First-principles data

crystal & space group & method & remark & result & experiment \\
\hline
MgGa2 & R-3m & LDA & - & formation energy 0.02 eV/atom & MgGa2 (phase not stated): formation enthalpy = -27.72 kJ/mol (derived from measured fusion and liquid mixing enthalpies, fusion and mixing calorimetry) \\
SnCsF2Br & Cm & GGA-PBEsol & - & theoretical band gap 2.91 eV & - \\
Sc2LaBiO6 & Cc & r²SCAN & doubtful & hole mass (harmonic mean over directions) 4.530 m_e & - \\
Ru2MoTi & Cmcm & PET-OMat-S (machine-learned potential) & - & bulk modulus 233 GPa & - \\